Calculated properties

orthorhombic CoRhRu (Pmm2, orthorhombic) was studied in TM, where its density of states within about 0.4 eV of the Fermi energy equals 1.275 states/eV per atom, its spin polarisation in the vicinity of the Fermi level equals -16.08 % and its highest spin moment of any atom equals 1.706 Bohr magnetons.
Within LDA, a sheet of SrH2S2 is found to have an ionisation energy of 5.3 eV.
Within r2SCAN, rhombohedral In2Ag3Cu3 (R-3m, rhombohedral) (1 + 1 superlattice) is found to have a mass density of 9.504 g cm⁻³, a ⟨dNN⟩ of 2.822 angstrom, a cell length a of 5.729 angstrom, a c of 13.72 angstrom, an average distance between Ag and its 12 nearest neighbours of 2.843 angstrom and an average distance between Cu and its 12 nearest neighbours of 2.843 angstrom.
trigonal ordered Fe2In0.5Ga0.5 (P-3m1, trigonal) (2 + 2 superlattice) was studied in HSE06 (remark: doubtful: it includes the strain energy of another functional's geometry), where its heat of formation equals 0.1 eV atom⁻¹.